Simulation summary

We ran HSE06 hybrid DFT on Y-site Ca next to Y-site Ge (CaY–GeY) in C-type yttrium sesquioxide (lowest-energy configuration for each charge state) (remark: the supercell may bias an open shell's anisotropy; not checked against measurements) and found that its change in formation energy at a hydrostatic volume change of -1.5% (charge +1, Fermi level at the valence band top) is -86 meV, its change in formation energy at a hydrostatic volume change of +1.5% (charge +1, Fermi level at the valence band top) is 68 meV, its change in formation energy at -2% biaxial strain in the (001) plane in the most favourable orientation (charge +1, Fermi level at the valence band top) is -193 meV, its change in formation energy at +2% biaxial strain in the (001) plane in the most favourable orientation (charge +1, Fermi level at the valence band top) is 49 meV, its change in formation energy at -1% strain under uniaxial stress along [110] in the most favourable orientation (charge +1, Fermi level at the valence band top) is -44 meV and its change in formation energy at +1% strain under uniaxial stress along [110] in the most favourable orientation (charge +1, Fermi level at the valence band top) is -4 meV.
When O-site F next to the La vacancy (FO–VLa) in rhombohedral perovskite lanthanum aluminium oxide (lowest-energy configuration for each charge state) is calculated with HSE06 hybrid DFT (remark: rough, as the host's stress is far from linear; the supercell may bias an open shell's anisotropy; not checked against measurements), the change in formation energy at a hydrostatic volume change of -1.5% (charge 0) is -3 meV, the change in formation energy at a hydrostatic volume change of +1.5% (charge 0) is -5 meV, the change in formation energy at +2% biaxial strain in the (001) plane (charge 0) is -48 meV and the change in formation energy at -1% strain under uniaxial stress along [100] in the most favourable orientation (charge 0) is 13 meV.
We ran HSE06 hybrid DFT on a vacancy of Te in ZnTe (space group F-43m) (in its lowest form at each charge) (remark: not checked against measurements) and found that its change in formation energy at a hydrostatic volume change of -1.5% (charge 0) is -68 meV, its change in formation energy at a hydrostatic volume change of +1.5% (charge 0) is 46 meV, its change in formation energy at -2% biaxial strain in the (001) plane in the most favourable orientation (charge 0) is -190 meV, its change in formation energy at +2% biaxial strain in the (001) plane in the most favourable orientation (charge 0) is 3 meV, its change in formation energy at -1% strain under uniaxial stress along [110] in the most favourable orientation (charge 0) is -79 meV and its change in formation energy at +1% strain under uniaxial stress along [110] in the most favourable orientation (charge 0) is -6 meV.
We ran HSE06 hybrid DFT on Si-site Be next to Si-site Sc (BeSi–ScSi) in 4H-carborundum (lowest-energy configuration for each charge state) (remark: not checked against measurements) and found that its change in formation energy at a hydrostatic volume change of -1.5% (charge -1, Fermi level at the valence band top) is 73 meV, its change in formation energy at a hydrostatic volume change of +1.5% (charge -1, Fermi level at the valence band top) is -81 meV, its change in formation energy at -2% biaxial strain in the (001) plane (charge -1, Fermi level at the valence band top) is -81 meV, its change in formation energy at -1% strain under uniaxial stress along [100] in the most favourable orientation (charge -1, Fermi level at the valence band top) is -245 meV and its change in formation energy at +1% strain under uniaxial stress along [100] in the most favourable orientation (charge -1, Fermi level at the valence band top) is -197 meV.
We ran HSE06 hybrid DFT on Ga-site Be next to the O vacancy (BeGa–VO) in monoclinic gallium sesquioxide (lowest-energy configuration for each charge state) (remark: not checked against measurements) and found that its change in formation energy at a hydrostatic volume change of -1.5% (charge +1, Fermi level at the valence band top) is -86 meV, its change in formation energy at a hydrostatic volume change of +1.5% (charge +1, Fermi level at the valence band top) is 75 meV, its change in formation energy at -2% biaxial strain in the (001) plane (charge +1, Fermi level at the valence band top) is -357 meV, its change in formation energy at +2% biaxial strain in the (001) plane (charge +1, Fermi level at the valence band top) is 390 meV, its change in formation energy at -1% strain under uniaxial stress along [100] (charge +1, Fermi level at the valence band top) is -76 meV and its change in formation energy at +1% strain under uniaxial stress along [100] (charge +1, Fermi level at the valence band top) is 73 meV.
When Y on Hf's site next to interstitial Cu in monoclinic HfO2 (space group P21/c) (in its lowest form at each charge) is calculated with HSE06 hybrid DFT (remark: not checked against measurements), the change in formation energy at a hydrostatic volume change of -1.5% (charge 0) is 208 meV, the change in formation energy at a hydrostatic volume change of +1.5% (charge 0) is -234 meV, the change in formation energy at -2% biaxial strain in the (001) plane (charge 0) is 476 meV, the change in formation energy at +2% biaxial strain in the (001) plane (charge 0) is -503 meV, the change in formation energy at -1% strain under uniaxial stress along [100] (charge 0) is 76 meV and the change in formation energy at +1% strain under uniaxial stress along [100] (charge 0) is -82 meV.
When Ca on Al's site next to Li on Al's site in wurtzite AlN (space group P63mc) (in its lowest form at each charge) is calculated with HSE06 hybrid DFT (remark: not checked against measurements), the change in formation energy at a hydrostatic volume change of -1.5% (charge -2, Fermi level at the valence band top) is 299 meV, the change in formation energy at a hydrostatic volume change of +1.5% (charge -2, Fermi level at the valence band top) is -304 meV, the change in formation energy at -2% biaxial strain in the (001) plane (charge -2, Fermi level at the valence band top) is 1128 meV, the change in formation energy at +2% biaxial strain in the (001) plane (charge -2, Fermi level at the valence band top) is -1265 meV, the change in formation energy at -1% strain under uniaxial stress along [100] in the most favourable orientation (charge -2, Fermi level at the valence band top) is 210 meV and the change in formation energy at +1% strain under uniaxial stress along [100] in the most favourable orientation (charge -2, Fermi level at the valence band top) is -228 meV.
We ran HSE06 hybrid DFT on Cd on In's site next to P on In's site in zinc-blende InP (space group F-43m) (in its lowest form at each charge) and found that its change in formation energy at a hydrostatic volume change of -1.5% (charge +1, Fermi level at the valence band top) is -105 meV, its change in formation energy at a hydrostatic volume change of +1.5% (charge +1, Fermi level at the valence band top) is 97 meV, its change in formation energy at -2% biaxial strain in the (001) plane in the most favourable orientation (charge +1, Fermi level at the valence band top) is -75 meV, its change in formation energy at +2% biaxial strain in the (001) plane in the most favourable orientation (charge +1, Fermi level at the valence band top) is 218 meV, its change in formation energy at -1% strain under uniaxial stress along [110] in the most favourable orientation (charge +1, Fermi level at the valence band top) is 16 meV and its change in formation energy at +1% strain under uniaxial stress along [110] in the most favourable orientation (charge +1, Fermi level at the valence band top) is 54 meV.
When O-site Cl next to Zr-site Nb (ClO–NbZr) in monoclinic zirconium(IV) oxide (lowest-energy configuration for each charge state) is calculated with HSE06 hybrid DFT (remark: the supercell may bias an open shell's anisotropy; not checked against measurements), the change in formation energy at a hydrostatic volume change of -1.5% (charge -1, Fermi level at the valence band top) is 96 meV, the change in formation energy at a hydrostatic volume change of +1.5% (charge -1, Fermi level at the valence band top) is -106 meV, the change in formation energy at -2% biaxial strain in the (001) plane (charge -1, Fermi level at the valence band top) is 556 meV, the change in formation energy at +2% biaxial strain in the (001) plane (charge -1, Fermi level at the valence band top) is -459 meV, the change in formation energy at -1% strain under uniaxial stress along [100] (charge -1, Fermi level at the valence band top) is 54 meV and the change in formation energy at +1% strain under uniaxial stress along [100] (charge -1, Fermi level at the valence band top) is -61 meV.
When S on O's site next to interstitial Zn in wurtzite ZnO (space group P63mc) (in its lowest form at each charge) is calculated with HSE06 hybrid DFT (remark: not checked against measurements), the change in formation energy at a hydrostatic volume change of -1.5% (charge +2, Fermi level at the valence band top) is 364 meV, the change in formation energy at a hydrostatic volume change of +1.5% (charge +2, Fermi level at the valence band top) is -357 meV, the change in formation energy at -2% biaxial strain in the (001) plane (charge +2, Fermi level at the valence band top) is 564 meV, the change in formation energy at +2% biaxial strain in the (001) plane (charge +2, Fermi level at the valence band top) is -565 meV, the change in formation energy at -1% strain under uniaxial stress along [100] in the most favourable orientation (charge +2, Fermi level at the valence band top) is 110 meV and the change in formation energy at +1% strain under uniaxial stress along [100] in the most favourable orientation (charge +2, Fermi level at the valence band top) is -51 meV.
When an Au-vacancy complex (AuSi–VSi) in diamond cubic elemental silicon (space group Fd3̄m) (lowest-energy configuration for each charge state) is calculated with HSE06 hybrid DFT, the change in formation energy at a hydrostatic volume change of -1.5% (charge -1, Fermi level at the valence band top) is -313 meV, the change in formation energy at a hydrostatic volume change of +1.5% (charge -1, Fermi level at the valence band top) is 292 meV, the change in formation energy at -2% biaxial strain in the (001) plane in the most favourable orientation (charge -1, Fermi level at the valence band top) is -654 meV, the change in formation energy at +2% biaxial strain in the (001) plane in the most favourable orientation (charge -1, Fermi level at the valence band top) is 288 meV, the change in formation energy at -1% strain under uniaxial stress along [110] in the most favourable orientation (charge -1, Fermi level at the valence band top) is -260 meV and the change in formation energy at +1% strain under uniaxial stress along [110] in the most favourable orientation (charge -1, Fermi level at the valence band top) is 10 meV.
We ran HSE06 hybrid DFT on an As-on-Ga antisite defect next to Ga-site Be (AsGa–BeGa) in cubic gallium monoarsenide (lowest-energy configuration for each charge state) and found that its change in formation energy at a hydrostatic volume change of -1.5% (charge +1, Fermi level at the valence band top) is -63 meV, its change in formation energy at a hydrostatic volume change of +1.5% (charge +1, Fermi level at the valence band top) is 59 meV, its change in formation energy at -2% biaxial strain in the (001) plane in the most favourable orientation (charge +1, Fermi level at the valence band top) is -29 meV, its change in formation energy at +2% biaxial strain in the (001) plane in the most favourable orientation (charge +1, Fermi level at the valence band top) is 220 meV, its change in formation energy at -1% strain under uniaxial stress along [110] in the most favourable orientation (charge +1, Fermi level at the valence band top) is 33 meV and its change in formation energy at +1% strain under uniaxial stress along [110] in the most favourable orientation (charge +1, Fermi level at the valence band top) is 54 meV.
We ran HSE06 hybrid DFT on Al-site Cr (CrAl) in zinc-blende aluminium arsenide (space group F4̄3m) (lowest-energy configuration for each charge state) (remark: not checked against measurements) and found that its change in formation energy at a hydrostatic volume change of -1.5% (charge -1, Fermi level at the valence band top) is 34 meV, its change in formation energy at a hydrostatic volume change of +1.5% (charge -1, Fermi level at the valence band top) is -36 meV, its change in formation energy at -2% biaxial strain in the (001) plane in the most favourable orientation (charge -1, Fermi level at the valence band top) is -95 meV, its change in formation energy at +2% biaxial strain in the (001) plane in the most favourable orientation (charge -1, Fermi level at the valence band top) is -292 meV, its change in formation energy at -1% strain under uniaxial stress along [110] in the most favourable orientation (charge -1, Fermi level at the valence band top) is -69 meV and its change in formation energy at +1% strain under uniaxial stress along [110] in the most favourable orientation (charge -1, Fermi level at the valence band top) is -71 meV.
We ran HSE06 hybrid DFT on Si-site Al next to Si-site Ga (AlSi–GaSi) in quartz (silicon(IV) oxide) (space group P3₂21) (lowest-energy configuration for each charge state) (remark: the supercell may bias an open shell's anisotropy; not checked against measurements) and found that its change in formation energy at a hydrostatic volume change of -1.5% (charge -1, Fermi level at the valence band top) is 58 meV, its change in formation energy at a hydrostatic volume change of +1.5% (charge -1, Fermi level at the valence band top) is -58 meV, its change in formation energy at -2% biaxial strain in the (001) plane (charge -1, Fermi level at the valence band top) is 156 meV, its change in formation energy at +2% biaxial strain in the (001) plane (charge -1, Fermi level at the valence band top) is -178 meV, its change in formation energy at -1% strain under uniaxial stress along [100] in the most favourable orientation (charge -1, Fermi level at the valence band top) is 31 meV and its change in formation energy at +1% strain under uniaxial stress along [100] in the most favourable orientation (charge -1, Fermi level at the valence band top) is -67 meV.
When O-site Cl next to O-site N (ClO–NO) in alpha-aluminum(III) oxide (space group R3̄c) (lowest-energy configuration for each charge state) is calculated with HSE06 hybrid DFT (remark: the supercell may bias an open shell's anisotropy; not checked against measurements), the change in formation energy at a hydrostatic volume change of -1.5% (charge +1, Fermi level at the valence band top) is 331 meV, the change in formation energy at a hydrostatic volume change of +1.5% (charge +1, Fermi level at the valence band top) is -324 meV, the change in formation energy at -2% biaxial strain in the (001) plane (charge +1, Fermi level at the valence band top) is 748 meV, the change in formation energy at +2% biaxial strain in the (001) plane (charge +1, Fermi level at the valence band top) is -524 meV, the change in formation energy at -1% strain under uniaxial stress along [100] in the most favourable orientation (charge +1, Fermi level at the valence band top) is 116 meV and the change in formation energy at +1% strain under uniaxial stress along [100] in the most favourable orientation (charge +1, Fermi level at the valence band top) is -99 meV.
We ran HSE06 hybrid DFT on Sn-site Ga next to Sn-site Sb (GaSn–SbSn) in rutile tin(IV) oxide (space group P4₂/mnm) (lowest-energy configuration for each charge state) (remark: the pair may not be bound; the supercell may bias an open shell's anisotropy; a charge isn't stable at this strain; not checked against measurements) and found that its change in formation energy at a hydrostatic volume change of -1.5% (charge +2, Fermi level at the valence band top) is -84 meV and its change in formation energy at -2% biaxial strain in the (001) plane (charge +2, Fermi level at the valence band top) is -132 meV.
We ran HSE06 hybrid DFT on Li on Zn's site next to N on Se's site in zinc-blende ZnSe (space group F-43m) (in its lowest form at each charge) (remark: the pair may not be bound; not checked against measurements) and found that its change in formation energy at a hydrostatic volume change of -1.5% (charge -2, Fermi level at the valence band top) is -161 meV, its change in formation energy at a hydrostatic volume change of +1.5% (charge -2, Fermi level at the valence band top) is 146 meV, its change in formation energy at -2% biaxial strain in the (001) plane in the most favourable orientation (charge -2, Fermi level at the valence band top) is -309 meV, its change in formation energy at +2% biaxial strain in the (001) plane in the most favourable orientation (charge -2, Fermi level at the valence band top) is -39 meV, its change in formation energy at -1% strain under uniaxial stress along [110] in the most favourable orientation (charge -2, Fermi level at the valence band top) is -140 meV and its change in formation energy at +1% strain under uniaxial stress along [110] in the most favourable orientation (charge -2, Fermi level at the valence band top) is -15 meV.
When B-site Mn (MnB) in cubic boron monoarsenide (space group F4̄3m) (lowest-energy configuration for each charge state) is calculated with HSE06 hybrid DFT (remark: not checked against measurements), the change in formation energy at a hydrostatic volume change of -1.5% (charge -1, Fermi level at the valence band top) is 248 meV, the change in formation energy at a hydrostatic volume change of +1.5% (charge -1, Fermi level at the valence band top) is -244 meV, the change in formation energy at -2% biaxial strain in the (001) plane in the most favourable orientation (charge -1, Fermi level at the valence band top) is 374 meV, the change in formation energy at +2% biaxial strain in the (001) plane in the most favourable orientation (charge -1, Fermi level at the valence band top) is -704 meV, the change in formation energy at -1% strain under uniaxial stress along [110] in the most favourable orientation (charge -1, Fermi level at the valence band top) is 48 meV and the change in formation energy at +1% strain under uniaxial stress along [110] in the most favourable orientation (charge -1, Fermi level at the valence band top) is -174 meV.
When Ge-site Nb (NbGe) in tetragonal germanium(IV) oxide (lowest-energy configuration for each charge state) is calculated with HSE06 hybrid DFT (remark: not checked against measurements), the change in formation energy at a hydrostatic volume change of -1.5% (charge +1, Fermi level at the valence band top) is 169 meV, the change in formation energy at a hydrostatic volume change of +1.5% (charge +1, Fermi level at the valence band top) is -160 meV, the change in formation energy at -2% biaxial strain in the (001) plane (charge +1, Fermi level at the valence band top) is 249 meV, the change in formation energy at +2% biaxial strain in the (001) plane (charge +1, Fermi level at the valence band top) is -219 meV, the change in formation energy at -1% strain under uniaxial stress along [100] (charge +1, Fermi level at the valence band top) is 25 meV and the change in formation energy at +1% strain under uniaxial stress along [100] (charge +1, Fermi level at the valence band top) is -39 meV.
When C on N's site next to C on N's site in BN (space group F-43m) (in its lowest form at each charge) is calculated with HSE06 hybrid DFT (remark: not checked against measurements), the change in formation energy at a hydrostatic volume change of -1.5% (charge 0) is 131 meV, the change in formation energy at a hydrostatic volume change of +1.5% (charge 0) is -131 meV, the change in formation energy at -2% biaxial strain in the (001) plane in the most favourable orientation (charge 0) is -119 meV, the change in formation energy at +2% biaxial strain in the (001) plane in the most favourable orientation (charge 0) is -449 meV, the change in formation energy at -1% strain under uniaxial stress along [110] in the most favourable orientation (charge 0) is -155 meV and the change in formation energy at +1% strain under uniaxial stress along [110] in the most favourable orientation (charge 0) is -116 meV.
We ran HSE06 hybrid DFT on Si-site Al next to Si-site B (AlSi–BSi) in tetragonal hafnium(IV) silicate (HfSiO₄) (space group I4₁/amd) (lowest-energy configuration for each charge state) (remark: the supercell may bias an open shell's anisotropy; not checked against measurements) and found that its change in formation energy at a hydrostatic volume change of -1.5% (charge -1, Fermi level at the valence band top) is -19 meV, its change in formation energy at a hydrostatic volume change of +1.5% (charge -1, Fermi level at the valence band top) is 9 meV, its change in formation energy at -2% biaxial strain in the (001) plane (charge -1, Fermi level at the valence band top) is -58 meV, its change in formation energy at +2% biaxial strain in the (001) plane (charge -1, Fermi level at the valence band top) is -10 meV, its change in formation energy at -1% strain under uniaxial stress along [100] in the most favourable orientation (charge -1, Fermi level at the valence band top) is -42 meV and its change in formation energy at +1% strain under uniaxial stress along [100] in the most favourable orientation (charge -1, Fermi level at the valence band top) is -30 meV.
When Mg-site Sc next to Mg-site Sc (ScMg–ScMg) in rock-salt magnesium monoxide (lowest-energy configuration for each charge state) is calculated with HSE06 hybrid DFT (remark: the supercell may bias an open shell's anisotropy; not checked against measurements), the change in formation energy at a hydrostatic volume change of -1.5% (charge +1, Fermi level at the valence band top) is 152 meV, the change in formation energy at a hydrostatic volume change of +1.5% (charge +1, Fermi level at the valence band top) is -144 meV, the change in formation energy at -2% biaxial strain in the (001) plane in the most favourable orientation (charge +1, Fermi level at the valence band top) is 353 meV, the change in formation energy at +2% biaxial strain in the (001) plane in the most favourable orientation (charge +1, Fermi level at the valence band top) is -228 meV, the change in formation energy at -1% strain under uniaxial stress along [110] in the most favourable orientation (charge +1, Fermi level at the valence band top) is 79 meV and the change in formation energy at +1% strain under uniaxial stress along [110] in the most favourable orientation (charge +1, Fermi level at the valence band top) is -48 meV.
When Ga-site Sc next to the N vacancy (ScGa–VN) in wurtzite gallium mononitride (space group P6₃mc) (lowest-energy configuration for each charge state) is calculated with HSE06 hybrid DFT (remark: not checked against measurements), the change in formation energy at a hydrostatic volume change of -1.5% (charge 0) is 40 meV, the change in formation energy at a hydrostatic volume change of +1.5% (charge 0) is -50 meV, the change in formation energy at -2% biaxial strain in the (001) plane (charge 0) is -44 meV, the change in formation energy at +2% biaxial strain in the (001) plane (charge 0) is -245 meV, the change in formation energy at -1% strain under uniaxial stress along [100] in the most favourable orientation (charge 0) is 11 meV and the change in formation energy at +1% strain under uniaxial stress along [100] in the most favourable orientation (charge 0) is -73 meV.
When O-site Cl next to O-site Cl (ClO–ClO) in cuprite (red copper oxide) (lowest-energy configuration for each charge state) is calculated with HSE06 hybrid DFT (remark: the supercell may bias an open shell's anisotropy; not checked against measurements), the change in formation energy at a hydrostatic volume change of -1.5% (charge -1, Fermi level at the valence band top) is -43 meV, the change in formation energy at a hydrostatic volume change of +1.5% (charge -1, Fermi level at the valence band top) is 15 meV, the change in formation energy at -2% biaxial strain in the (001) plane in the most favourable orientation (charge -1, Fermi level at the valence band top) is -110 meV, the change in formation energy at +2% biaxial strain in the (001) plane in the most favourable orientation (charge -1, Fermi level at the valence band top) is -119 meV, the change in formation energy at -1% strain under uniaxial stress along [110] in the most favourable orientation (charge -1, Fermi level at the valence band top) is -82 meV and the change in formation energy at +1% strain under uniaxial stress along [110] in the most favourable orientation (charge -1, Fermi level at the valence band top) is -54 meV.